First-principles data

Experimentally, ThRh3 (Pm-3m) has a formation enthalpy of -321.7 kJ/mol (cubic, 298 K).
Q: What does r2SCAN, corrected for spin-orbit coupling give for L12 ThRh3?
A: The E_f is -0.7 eV per atom.